## H2 adsorbed on Ru(0001) precovered with 2.9 PF3 per nm², 1.02 nm² cell
rev-vdW-DF2 results
remark: this method missed its lab check on clean surfaces; it may split as it lands
adsorption energy relative to that on the clean surface (positive = destabilized): -0.01 eV

## Al(dmap)(CH3)2 adsorbed on Al/Ni-terminated NiAl(110) precovered with 2.4 dmap per nm², 1.64 nm² cell, dmap: 1-dimethylamino-2-propoxide
r2SCAN+rVV10//rev-vdW-DF2 results
remark: the same calculation in rev-vdW-DF2 missed its lab check on clean surfaces; the layer has a lower arrangement that the search missed; it binds differently on the clean surface
adsorption energy relative to that on the clean surface (positive = destabilized): 0.97 eV

## Ni(CO)3 adsorbed on Si-terminated NiSi2(111) precovered with 15.6 Si per nm², 1.15 nm² cell
RPBE//rev-vdW-DF2 results
remark: the same calculation in rev-vdW-DF2 missed its lab check on clean surfaces; it binds differently on the clean surface
adsorption energy relative to that on the clean surface (positive = destabilized): -0.01 eV

## AlH3(N(CH3)3) adsorbed on Al-terminated θ-CuAl2(001) precovered with 3.3 (Cp) per nm², 1.83 nm² cell
rev-vdW-DF2 results
remark: this method missed its lab check on clean surfaces; the surface itself rearranges; an adsorbed state may be short-lived; the search may have missed a lower arrangement of the layer; the clean surface's cell may differ in width
adsorption energy relative to that on the clean surface (positive = destabilized): 0.83 eV

## SiHCl₃ adsorbate on CoSi₂(111) (Si termination) precovered with diisopropyl-diazabutadiene at 0.7 nm⁻², 1.49 nm² cell, iPr-dad: 1,4-diisopropyl-1,4-diazabutadiene
RPBE//rev-vdW-DF2 results
remark: the same calculation in rev-vdW-DF2 missed its lab check on clean surfaces; the clean surface's cell may differ in width
adsorption energy relative to that on the clean surface (positive = destabilized): -0.07 eV

## CH₂C(CH₂)NC on nickel-terminated δ-Ni₂Si(100) (axes b < a < c) with a pre-existing SiCl coverage of 8.6 per nm², 1.05 nm² cell
optB88-vdW//rev-vdW-DF2 results
remark: the same calculation in rev-vdW-DF2 missed its lab check on clean surfaces; the layer has a lower arrangement that the search missed; it binds differently on the clean surface
adsorption energy relative to that on the clean surface (positive = destabilized): 3.19 eV

## CH₂OH(ads) on Ir(211) (1.6 CH3C5H4/nm² preadsorbed), 1.82 nm² cell
r2SCAN+rVV10//rev-vdW-DF2 results
remark: the same calculation in rev-vdW-DF2 missed its lab check on clean surfaces; an adsorbed state may be short-lived; the clean surface's cell may differ in width
adsorption energy relative to that on the clean surface (positive = destabilized): 0.22 eV

## NbBr₅ on Si-terminated NbSi₂(10-12) with 9.8 H atoms per nm² preadsorbed, 1.53 nm² cell
optB88-vdW//rev-vdW-DF2 results
remark: the same calculation in rev-vdW-DF2 missed its lab check on clean surfaces; the surface itself rearranges; the layer rearranges into a higher form than its reference, and a lower one may exist; it may split as it lands; an adsorbed state may be short-lived
adsorption energy relative to that on the clean surface (positive = destabilized): 1.36 eV

## MoBr₄ adsorbed on the Mo(110) surface precovered with 10.7 × 10^14 H atoms/cm², 1.12 nm² cell
rev-vdW-DF2 results
remark: this method missed its lab check on clean surfaces; it may split as it lands; an adsorbed state may be short-lived
adsorption energy relative to that on the clean surface (positive = destabilized): 1.37 eV

## SiH₃CH₃ adsorbed on silicon-terminated IrSi(011) (lattice axes b < a < c) with a precoverage of 7.6 Si per nm², 1.57 nm² cell
r2SCAN+rVV10//rev-vdW-DF2 results
remark: the same calculation in rev-vdW-DF2 missed its lab check on clean surfaces; it may split as it lands
adsorption energy relative to that on the clean surface (positive = destabilized): 0.09 eV

## H₂ on EtCp-precovered Rh(211) (2.2 EtCp/nm²), 1.78 nm² cell
RPBE//rev-vdW-DF2 results
remark: the same calculation in rev-vdW-DF2 missed its lab check on clean surfaces; it may split as it lands; the search may have missed a lower arrangement of the layer; the clean surface's cell may differ in width; it binds differently on the clean surface
adsorption energy relative to that on the clean surface (positive = destabilized): 0.46 eV

## TaF₅ on Si-terminated TaSi₂(10-12) with 7.9 Cl atoms per nm² preadsorbed, 1.53 nm² cell
rev-vdW-DF2 results
remark: this method missed its lab check on clean surfaces; the surface itself rearranges; the layer rearranges into a lower form than its reference; may include a further rebuilding of the surface; it binds differently on the clean surface
adsorption energy relative to that on the clean surface (positive = destabilized): 0.28 eV

## Al(CH₃)₂ on Al-terminated Al₃Ta(110) with 5.7 I atoms per nm² preadsorbed, 1.4 nm² cell
optB88-vdW//rev-vdW-DF2 results
remark: the same calculation in rev-vdW-DF2 missed its lab check on clean surfaces; an adsorbed state may be short-lived; it binds differently on the clean surface
adsorption energy relative to that on the clean surface (positive = destabilized): -0.51 eV

## SiHCl₃ on F-covered, Si-terminated TiSi₂(111) (C54 phase, F coverage 13.2 nm⁻²), 1.36 nm² cell
optB88-vdW//rev-vdW-DF2 results
remark: the same calculation in rev-vdW-DF2 missed its lab check on clean surfaces; the surface itself rearranges; the layer rearranges into a lower form than its reference; a pose with a barely broken bond is lower; an adsorbed state may be short-lived; the search may have missed a lower arrangement of the layer; may include a further rebuilding of the surface; the layer is metastable
adsorption energy relative to that on the clean surface (positive = destabilized): -0.08 eV

## MoI₄ on Si-terminated Mo₃Si(110) with 5.9 I atoms per nm² preadsorbed, 1.35 nm² cell
rev-vdW-DF2 results
remark: this method missed its lab check on clean surfaces; it may split as it lands; it binds differently on the clean surface
adsorption energy relative to that on the clean surface (positive = destabilized): 3.53 eV

## AlH(CH3) adsorbed on Al-terminated γ-TiAl(110) precovered with 17.5 F per nm², 1.37 nm² cell
RPBE//rev-vdW-DF2 results
remark: the same calculation in rev-vdW-DF2 missed its lab check on clean surfaces; the surface itself rearranges; the layer rearranges into a lower form than its reference; the search may have missed a lower arrangement of the layer; may include a further rebuilding of the surface; it binds differently on the clean surface
adsorption energy relative to that on the clean surface (positive = destabilized): 0.41 eV

## Si₂H₆_ad on the Si termination of tetragonal WSi₂(112) already bearing O adatoms at an areal density of 12.9 nm⁻², 1.24 nm² cell
optB88-vdW//rev-vdW-DF2 results
remark: the same calculation in rev-vdW-DF2 missed its lab check on clean surfaces; the surface itself rearranges; may include a further rebuilding of the surface; it binds differently on the clean surface
adsorption energy relative to that on the clean surface (positive = destabilized): -0.28 eV

## Mo((CH3)3CN)2(N(CH3)2)2 adsorbed on Si-terminated tetragonal MoSi2(112) precovered with 4.8 CH3 per nm², 1.65 nm² cell
optB88-vdW//rev-vdW-DF2 results
remark: the same calculation in rev-vdW-DF2 missed its lab check on clean surfaces; it binds differently on the clean surface
adsorption energy relative to that on the clean surface (positive = destabilized): 2.39 eV

## RuCl₂(CO)₃ on Al-terminated RuAl(100) with 14.9 preadsorbed Al atoms per nm², 1.07 nm² cell
RPBE//rev-vdW-DF2 results
remark: the same calculation in rev-vdW-DF2 missed its lab check on clean surfaces; it may split as it lands; an adsorbed state may be short-lived; the layer is metastable
adsorption energy relative to that on the clean surface (positive = destabilized): 1.38 eV

## SiH3CH3 adsorbed on Co/Si-terminated CoSi(100) precovered with 6.8 CH3 per nm², 1.17 nm² cell
r2SCAN+rVV10//rev-vdW-DF2 results
remark: the same calculation in rev-vdW-DF2 missed its lab check on clean surfaces; it may split as it lands; the slab's lower magnetic state isn't used
adsorption energy relative to that on the clean surface (positive = destabilized): 0.89 eV

## SiH3Cl adsorbed on Ru/Si-terminated CsCl-type RuSi(110) precovered with 6.2 CO per nm², 0.97 nm² cell
optB88-vdW//rev-vdW-DF2 results
remark: the same calculation in rev-vdW-DF2 missed its lab check on clean surfaces; it may split as it lands; an adsorbed state may be short-lived
adsorption energy relative to that on the clean surface (positive = destabilized): 0.60 eV

## Si₃H₈ coadsorbed with a pre-existing acetylacetonate adlayer (1.9 acac per nm²) on a Ni/Si-terminated NiSi(111) slab, 1.54 nm² cell, acac: acetylacetonate
r2SCAN+rVV10//rev-vdW-DF2 results
remark: the same calculation in rev-vdW-DF2 missed its lab check on clean surfaces; an adsorbed state may be short-lived; the clean surface's cell may differ in width
adsorption energy relative to that on the clean surface (positive = destabilized): 0.09 eV

## SiH₄ adsorbate on RhSi(011) in the MnP structure type (axis setting b < a < c), Si-terminated and precovered with 10.1 F atoms per nm², 1.58 nm² cell
rev-vdW-DF2 results
remark: this method missed its lab check on clean surfaces; the surface itself rearranges; the layer rearranges into a lower form than its reference; an adsorbed state may be short-lived; it may split as it lands; may include a further rebuilding of the surface; it binds differently on the clean surface
adsorption energy relative to that on the clean surface (positive = destabilized): -0.14 eV

## ScCp2Cl adsorbed on Al/Sc-terminated Al3Sc(111) precovered with 3.4 CH3CH(CH2)CH3 per nm², 2.03 nm² cell
rev-vdW-DF2 results
remark: this method missed its lab check on clean surfaces; it binds differently on the clean surface
adsorption energy relative to that on the clean surface (positive = destabilized): 0.88 eV